{"formula": "ordered AsBrCl0.5I1.5", "case": "nanosheet", "xc": "HSEsol", "remark": "doubtful", "E_vac − E_CBM [eV]": 4.0}
{"formula": "CoSO4", "sg": "Cmcm", "case": "-2.4% biaxial strain in the (100) plane", "xc": "SevenNet-0 (machine-learned potential)", "strain energy per atom [meV atom⁻¹]": 3.293, "avg. in-plane stress (+ = tension) [GPa]": -1.992}
{"formula": "Hf1 N6 Ti5", "sg": "P-1, triclinic", "xc": "GFN1-xTB (tight binding)", "lowest optical-branch frequency at the BZ center (negative for an imaginary mode) [cm-1]": 107.9}
{"formula": "2H-AlP", "xc": "PBE", "cell volume per atom [Å3/atom]": 21}